Computed values

single Mo adatom on Cu(100) with Si in a quarter of its top layer
functional: r²SCAN+rVV10
remark: the adatom is metastable, as it's lower once it enters or rearranges the surface; functionals disagree on its spin; the added element's arrangement is assumed
distance to the nearest Si atom (at its lowest site): 2.46 Å
height above the clean surface's outermost atom (at its lowest site): 1.77 Å
Bader charge (at its lowest site): 0.32 e
magnitude of its Hirshfeld spin moment (at its lowest site): 3.62 μB